Simulation summary

| Formula | Space group | Method | Length of lattice vector a [Å] | Cell length b [Å] | Unit cell dimension c [Å] | Density ρ [g cm⁻³] | Mean nearest-neighbor separation [Å] | β (conventional cell) [°] |
|---|---|---|---|---|---|---|---|---|
| Ga4AlAs5 | Cm | DFT (PBE) | 13.51 | 4.079 | 9.975 | 4.726 | 2.491 | 119.6 |